| Crystal | System | Theory | Remark | Result |
|---|---|---|---|---|
| Si(110) with a single fluorine atom chemisorbed on each first-layer silicon atom | etch step (*Si)SiF3 → *SiF + SiF2(g) (SiF2 leaving; once the site has reacted with 2 F2), supercell cross-section 1.25 nm² | r2SCAN+rVV10 | may include the relief of strain in an etched pit | zero-point correction to the reaction energy (to the separated products) -0.10 eV |
| hydroxylated rutile SnO₂ (110) surface with terminal and bridging OH densities of 4.7 and 4.7 nm⁻² respectively | reaction O-H* + In(NMe2)3 → O-In(NMe2)2* + HNMe2 (first ligand exchange), periodic surface cell, 1.29 nm² | r2SCAN+rVV10 | sensitive to the slab's thickness | zero-point correction to the reaction energy (from the separated reactants to the separated products) 0.02 eV |
| Si₃N₄ in the amorphous state | reaction Si-N + HCl → Si-Cl + H-N of one molecule with one Si-N bond, attack at Si 4-fold coordinated by N, leaving N 3-fold coordinated by Si at 113° and 121° to the reacting bond, one 1.66 Å bond chosen for low product energy | r2SCAN+rVV10 | a learned potential made the glass; other bonds change too; the molecule splits at another bond first; the attacked bond doesn't fully break | zero-point correction to the reaction energy (from the free gas and the empty glass) 0.18 eV |
| OH-terminated a-Al₂O₃, 7.2 OH/nm² | etch step *Al + *OH + HCl(g) + H2O(g) → *Al-Cl + H2O(g) + H2O(g) (HCl turning OH into H2O, with H2O as the proton's relay), 1.11 nm^2 surface supercell | r2SCAN+rVV10 | one patch of a glass that a learned potential made; other bonds change too; the surface is metastable, as it has a lower form | zero-point correction to the reaction energy (from the separated reactants to the separated products) 0.05 eV |